Crystal	Case	Functional	Remark	Size of the largest atomic moment that opposes the main one (in its PAW sphere) [μB]	Size of the largest atomic moment (in its PAW sphere) [μB]
atomic neon (one atom) on freestanding 1L 1H-MoSe2 with one vacancy in the top Se sublayer	at the transition state for passing through	RPBE-D3(0) on r2SCAN+rVV10 geometries	bonds of the sheet break open; new bonds form within the sheet	0.29	0.29